Simulation summary

When a neutral C atom on Si's site in bromine-terminated Si(001)-2×1 surface (cell cross-section 2.36 nm² parallel to the surface) is calculated with r²SCAN+rVV10 (remark: this method missed its lab check), the segregation energy from the ninth atomic layer to the top atomic layer (negative if favourable) is 0.62 eV, the segregation energy from the ninth atomic layer to the second atomic layer (negative if favourable) is -0.47 eV, the segregation energy from the ninth atomic layer to the third atomic layer (between the dimer rows) (negative if favourable) is 0.44 eV, the segregation energy from the ninth atomic layer to the third atomic layer (under a dimer row) (negative if favourable) is -0.43 eV, the segregation energy from the ninth atomic layer to the fourth atomic layer (between the dimer rows) (negative if favourable) is 0.28 eV and the segregation energy from the ninth atomic layer to the fourth atomic layer (under a dimer row) (negative if favourable) is -0.41 eV.